First-principles data

compound  space group  system  lab value  theory  remark  result
Sr2BiTaO6  C2/m  -  -  r²SCAN+D3(BJ)  -  ⟨ε_∞⟩ 4.997; n_∞ (orientational average) 2.235
Ba2CN2BrCl  Cm  -  -  DFT (r2SCAN)  -  ⟨ε_∞⟩ 3.083; n_∞ (orientational average) 1.756
PbB2HfSe6  R-3  -  -  DFT (r2SCAN)  -  ⟨ε_∞⟩ 8.943; n_∞ (orientational average) 2.990
MgCd2F6  P-31m  -  -  PBEsol+U  -  ⟨ε_∞⟩ 2.486; n_∞ (orientational average) 1.577; birefringence (n_e − n_o) -0.061
NaScBi2O6  R3  -1.5% (0001) biaxial strain  -  N12  doubtful  ⟨ε_∞⟩ 6.138; n_∞ (orientational average) 2.478
Cs2SrGe2Se2S2  C2/m  -  -  DFT-PBEsol  doubtful  ⟨ε_∞⟩ 7.043; n_∞ (orientational average) 2.654
Ca2SiGeO6  Fm-3m  -  -  AM05  -  ⟨ε_∞⟩ 4.040; n_∞ (orientational average) 2.010; birefringence (n_e − n_o) 0.000
RbAsCl3F  P1  -  -  DFT (LDA)  -  ⟨ε_∞⟩ 2.795; n_∞ (orientational average) 1.672
MgHgCdS3  Imm2  -  -  DFT-PBEsol  doubtful  ⟨ε_∞⟩ 6.467; n_∞ (orientational average) 2.543
Cs2OsO2Br4  C2/m  -  -  r²SCAN+D3(BJ)-ATM  -  ⟨ε_∞⟩ 3.086; n_∞ (orientational average) 1.757
NaPtPS4  I4/mcm  -  -  DFT-PBEsol  -  ⟨ε_∞⟩ 5.619; n_∞ (orientational average) 2.370
BaTiNb2O8  P-3m1  +1.5% strain applied along the [11-20] axis  -  DFT (r2SCAN)  -  ⟨ε_∞⟩ 3.875; n_∞ (orientational average) 1.968
NaClF2  P63/mmc  -  -  DFT-PBEsol  -  ⟨ε_∞⟩ 2.279; n_∞ (orientational average) 1.510; birefringence (n_e − n_o) 0.338
Sc2S2Te  Immm  -  -  DFT-PBEsol  doubtful  ⟨ε_∞⟩ 11.16; n_∞ (orientational average) 3.341
Be2RuH6  Fm-3m  -  -  EV93  -  ⟨ε_∞⟩ 7.208; n_∞ (orientational average) 2.685; birefringence (n_e − n_o) 0.000
Ba2Bi2O2Te3  C2/m  constrained to the Ba2Bi2O2Se3 lattice  -  DFT-PBEsol  doubtful  ⟨ε_∞⟩ 13.37; n_∞ (orientational average) 3.656
MgCd2Zn2Se5  R3m  -  -  DFT-PBEsol  doubtful  ⟨ε_∞⟩ 6.957; average lattice thermal conductivity at 300 K 4.548 W m-1 K-1; lattice thermal conductivity perpendicular to the c axis at 300 K 5.263 W m-1 K-1; c-axis lattice thermal conductivity at 300 K 3.117 W m-1 K-1; average κ_L at 300 K (isotopically pure) 4.675 W m-1 K-1; n_∞ (orientational average) 2.638
Li2TeS  Cm  -  -  DFT-PBEsol  doubtful: it relaxed to a cell whose proportions differ from the given one's by over 8%  ⟨ε_∞⟩ 12.37; n_∞ (orientational average) 3.517
Mg3CdZn2Se6  P3m1  -  -  DFT-PBEsol  doubtful  ⟨ε_∞⟩ 6.002; average lattice thermal conductivity at 300 K 5.870 W m-1 K-1; lattice thermal conductivity perpendicular to the c axis at 300 K 7.170 W m-1 K-1; c-axis lattice thermal conductivity at 300 K 3.268 W m-1 K-1; average κ_L at 300 K (isotopically pure) 6.107 W m-1 K-1; n_∞ (orientational average) 2.450
Cu2GaScS4  I-42m  on the lattice of Cu2GaAlS4  -  DFT-PBEsol  doubtful  ⟨ε_∞⟩ 8.637; n_∞ (orientational average) 2.939
BeCd3TeS3  R3m  -  -  GAM  doubtful  ⟨ε_∞⟩ 6.304; n_∞ (orientational average) 2.511
Mg2Cd3ZnTe6  C222  -  -  DFT-PBEsol  doubtful  ⟨ε_∞⟩ 7.589; average lattice thermal conductivity at 300 K 4.351 W m-1 K-1; average κ_L at 300 K (isotopically pure) 4.415 W m-1 K-1; n_∞ (orientational average) 2.755
geikielite (magnesium titanate)  R-3  -  refractive index 2.19 (geikielite (hexagonal), mean index)  N12  -  ⟨ε_∞⟩ 4.686; n_∞ (orientational average) 2.165; birefringence (n_e − n_o) -0.323
CsAcS2  R-3m  -  -  DFT (r2SCAN)  -  ⟨ε_∞⟩ 4.110; n_∞ (orientational average) 2.027; birefringence (n_e − n_o) -0.140